- ordered Zn<sub>0.25</sub>Cd<sub>0.75</sub>Te<sub>0.5</sub>Se<sub>0.5</sub> (Cmm2): DFT-HSE06 (remark: doubtful: it includes the strain energy of another functional's geometry) energy relative to the composition-weighted average of ZnCd<sub>3</sub>Te<sub>4</sub> and ZnCd<sub>3</sub>Se<sub>4</sub> in their P-43m forms 16.75 meV atom⁻¹
- ordered Zn<sub>0.25</sub>Cd<sub>0.75</sub>Te<sub>0.75</sub>Se<sub>0.25</sub> (R3m): DFT-HSE06 (remark: doubtful: it includes the strain energy of another functional's geometry) energy relative to the composition-weighted average of ZnCd<sub>3</sub>Te<sub>4</sub> and ZnCd<sub>3</sub>Se<sub>4</sub> in their P-43m forms 11.99 meV atom⁻¹
- ZnCd3TeSe3 (R3m): DFT-HSE06 (remark: doubtful: it includes the strain energy of another functional's geometry) energy relative to the composition-weighted average of ZnCd<sub>3</sub>Te<sub>4</sub> and ZnCd<sub>3</sub>Se<sub>4</sub> in their P-43m forms 13.05 meV atom⁻¹